First-principles data

Within hybrid DFT (HSE06), In_{Ga} in hexagonal gallium(III) nitride (neutral) is found to have an on-site IFC of In (softest axis) of 18.9 eV/Å², an In self-force constant in the principal direction of intermediate stiffness of 20.0 eV/Å² and an on-site force constant of In along the stiffest direction of 20.0 eV/Å².

Within DFT-PBEsol, In_{Si} in 4H-silicon carbide (4H polytype, hexagonal (h) Si site, charge -1) (remark: from a small supercell, whose images affect the defect strongly) is found to have an on-site IFC of In (softest axis) of 19.4 eV/Å², an In self-force constant in the principal direction of intermediate stiffness of 20.0 eV/Å² and an on-site force constant of In along the stiffest direction of 20.0 eV/Å².

In_{B} in zinc-blende boron nitride (neutral) was studied in DFT-PBEsol (remark: from a small supercell, whose images affect the defect strongly), where its In self-force constant (same in all directions) equals 39.9 eV/Å².